Calculations on Pd₃B(001) (Pnma, #62) (top layer B, then Pd) with DFT-r2SCAN yield a work function of 4.89 eV.

With DFT-r2SCAN, we obtain for GaV₂O₅(01-1) (P-1, #2) (top layer Ga, then half a plane of O, O and V, from the bulk band edges) an ionization potential of 4.92 eV.

Calculations on antisite nitrogen on the gallium sublattice in GaAlN₂ (Pmc2₁, #26) with DFT-HSE06 yield a transition level above valence band (+2/+1) of 1.04 eV, a transition level below conduction band (+2/+1) of 3.34 eV, a transition level above valence band (+1/0) of 2.11 eV and a transition level below conduction band (+1/0) of 2.26 eV.

With r2SCAN with HSE06 band edges, we obtain for interstitial O in BaCaO2 (Pnma) (in the growth that favours it most) (remark: further charges may be stable) a formation energy with Fermi level at valence band top (charge 0) of 1.23 eV, a formation energy with Fermi level at valence band top (charge -1) of 3.29 eV and a formation energy with Fermi level at valence band top (charge -2) of 5.23 eV.

With DFT-r2SCAN, we obtain for a dilute Si solute in orthorhombic NiGe (Pnma) (remark: it replaces Ge; with a chemical potential of -0.23 eV for the replaced atom) a heat of solution from its element of -0.58 eV.

Calculations on Rh vacancy in ZrRhSb (F-43m) (in the growth that favours it most) with r2SCAN with HSE06 band edges yield a formation energy with Fermi level at valence band top (charge +1) of 0.39 eV, a formation energy with Fermi level at valence band top (charge 0) of 1.47 eV, a formation energy with Fermi level at valence band top (charge -1) of 2.54 eV, a formation energy with Fermi level at valence band top (charge -2) of 3.75 eV and a formation energy with Fermi level at valence band top (charge -3) of 4.99 eV.

With r2SCAN+rVV10 with HSE06 band edges, we obtain for antisite lanthanum on the germanium sublattice in TlLaGeSe₄ (Pbca, #61) (at the defect's most favorable μ limit) a formation energy with Fermi level at valence band top (charge +1) of 2.17 eV, a formation energy with Fermi level at valence band top (charge 0) of 2.58 eV and a formation energy with Fermi level at valence band top (charge -1) of 3.27 eV.

Calculations on Cl on O's site next to Mg on Zn's site in wurtzite ZnO (P63mc) with DFT-r2SCAN yield a lowest energy found relative to the nearest pair (charge +1, 3.23 Å apart) of -0.16 eV, a lowest energy found relative to the nearest pair (charge +1, 3.79 Å apart) of -0.15 eV and a lowest energy found relative to the nearest pair (charge +1, 4.57 Å apart) of -0.13 eV.

Calculations on the (100) surface of GdAl2 (Fd-3m) (ending in half a plane of Al over Gd) with DFT-r2SCAN yield a moment within spheres of topmost atoms (Gd) of 7.37 μB.

With r2SCAN with HSE06 band edges, we obtain for cobalt at the zinc position in Ag₂CdZn₃Ga₂S₈ (P1, #1) (crystallographic site 1a located at 0.99, 0.5, 0.76) a unpaired electrons (charge +1) of 4, a unpaired electrons (charge 0) of 3 and a unpaired electrons (charge -1) of 2.

Calculations on B2 LaAg(100) (top layer La, then Ag and, on the other side, top layer Ag, then La) with DFT-r2SCAN yield a mean surface energy of 1.04 J/m² and a mean tensile surface stress averaged over directions of 0.5 N/m.

With DFT-HSE06, we obtain for the (110) surface of antifluorite Rb2Se (Fm-3m) (ending in Rb2Se over Rb2Se, from the bulk band edges) an electron affinity of 1.38 eV.

With DFT-r2SCAN, we obtain for a neutral barium vacancy in Ba₃CaSn₂ (Ibam, #72) (under Ba-rich growth conditions, 4a site at x = 0, y = 0, z = 0.25) a unrelaxed formation energy of 2.22 eV and a change of net moment of 0.0 μB.

Calculations on Rh₃PtGe₄(001) (Pm, #6) (top layer Ge, then Rh, Rh, Ge, Ge and Rh) with DFT-r2SCAN yield a work function of 4.47 eV.

Calculations on Mn migration by the vacancy mechanism in pyroxmangite (MnSiO3) (P-1) (charge: 2, path: the easiest) with HSE06 on a learned potential's paths yield a migration barrier of 1.00 eV.

Calculations on a random solid solution of AgRh₀.₇₆₇In₀.₂₃₃O₂ (R-3m, #166) with DFT-HSE06 yield a gaps to the conduction edge at other points (near k = (0, 0.31, 0.95)) of 2.51 eV.